isolated slab with 8 metal-atom layers built from bulk ferroelectric Pca21 HfO₂ in the (101) orientation, polar c axis, 1 O adsorbed as peroxide per 36 Å² cell on each surface / r²SCAN+rVV10 (remark: not checked against measurements; it may have no barrier to the lower form; only metastable; the k-mesh can miss a band edge) / EA (bulk band edge, positive polar face) 1.23 eV